Computed values

Within RPBE//rev-vdW-DF2, COOH(ads) → COH(ads) + O(ads) on the Cu(111) surface (remark: probably too high; only an estimate, as no saddle converged) is found to have an activation energy (E_a) relative to the adsorbed reactant state of 2.40 eV.
CH3C(O)CHCHCHCHCH(ads) → CH2C(O)CHCHCHCHCH(ads) + H(ads) on the Mo(110) surface was studied in r2SCAN+rVV10//rev-vdW-DF2 (remark: the same calculation in rev-vdW-DF2 missed its lab check), where its activation energy (E_a) relative to the adsorbed reactant state equals 0.78 eV.
Within r2SCAN+rVV10//rev-vdW-DF2, the reaction TaNF2* → TaNF* + F* on N-terminated ε-TaN(10-11) (remark: the same calculation in rev-vdW-DF2 missed its lab check) is found to have an activation energy (E_a) relative to the adsorbed reactant state of 0.68 eV.
CHCHCHCHCH* → CHCHCH* + C2H2* on Si-terminated CoSi2(111) was studied in rev-vdW-DF2 (remark: this method missed its lab check), where its activation energy (E_a) relative to the adsorbed reactant state equals 0.93 eV.